Simulation summary

Formula	System	Method	Remark	Log10 of the reaction probability per collision from the gas (300 °C, if the layer doesn't block it)
O2* splitting into 2 O* on Ru(0001) precovered with 1.3 hfac per nm²	1.59 nm² cell, hfac: hexafluoroacetylacetonate	harmonic transition-state theory on r2SCAN+rVV10//rev-vdW-DF2	the same calculation in rev-vdW-DF2 missed its lab check on clean surfaces' barriers; any barrier to entering the layer is left out; no saddle was found on the path	0.0
HCHO* → HCO* + H* on Rh(111) precovered with 3.0 CH2CHCH2/nm²	surface cell area 1.01 nm²	harmonic transition-state theory on optB88-vdW//rev-vdW-DF2	the same calculation in rev-vdW-DF2 missed its lab check on clean surfaces' barriers; any barrier to entering the layer is left out	0.0